Calculated properties

| compound | symmetry | system | experiment | theory | remark | result |
|---|---|---|---|---|---|---|
| TiNb2Al9 | C2/m | (100) surface, 20.4 Å film | - | r²SCAN+rVV10 | - | vacuum work function 4.4 eV |
| AlB3N2P2 | Cm | - | - | r²SCAN | - | calculated largest E_g near the Fermi energy 1.855 eV; calculated electronic gap between occupied and empty levels 1.855 eV |
| Pt2GeSi(0 1 0) surface | #11 | 3.6 Å film | - | GGA-PBEsol | - | vacuum work function 4.9 eV |
| Co3ZnF8 | #10 | - | - | HSEsol | - | calculated band gap 4.4 eV |
| WRu2IrO8 | Cmmm | neutral O vacancy (next to 1 Ir and 2 Ru), 24-atom cell, from the pure elements | - | GGA-PBE | doubtful: it includes the strain energy of another functional's geometry | defect formation energy 3.1 eV |
| AlB2-type VB2 | #191 | - | - | r²SCAN | - | DOS near E_F (about ±0.4 eV) 0.371 states/eV per atom |
| Zn4Te2SSe | #38 | - | - | PET-OMAD-S (machine-learned potential) | - | formation energy per atom -0.5 eV per atom |
| SrMgSeTe | R3m | (11-20) surface, 8.7 Å film | - | vdW-DF-cx | doubtful: it includes the strain energy of another functional's geometry | surface energy per unit area 0.7 J/m2 |
| LiAuSn | - | (10-10) film, about 8 Å thick | - | RPBE | - | DOS near E_F (about ±0.2 eV) 0.306 states/eV per atom |
| Zn3S2Se(1 0 0) surface | #44 | 7.7 Å film | - | PBE+D4 | - | electron affinity 3.6 eV |
| K2MnS2 | #72 | - | - | mBJ | doubtful | calculated largest E_g near the Fermi energy 2.066 eV; calculated electronic gap between occupied and empty levels 2.066 eV |
| CuPt-ordered InGaSb2 | R3m | (11-20) surface, 9.1 Å film | bulk Ga0.5In0.5Sb (alloy, F-43m): band gap = 0.34 eV | PBE+D3(BJ) | - | calculated direct gap E_g,dir 0.848 eV |
| ilmenite-type MnSnO3 | R-3 | - | - | r²SCAN | - | largest atomic spin magnetic moment 4.156 μ_B |
| Sc3In2N5 | #12 | - | - | r²SCAN | doubtful: it includes the strain energy of another functional's geometry | formation energy per atom -1.3 eV per atom |
| CdBiO2Br(0 1 0) surface | #11 | 8.4 Å film | - | HSE | - | calculated direct gap E_g,dir 4.060 eV |
| 2H-WTe2 | #194 | - | - | DFT-LDA | - | calculated direct gap E_g,dir 0.965 eV |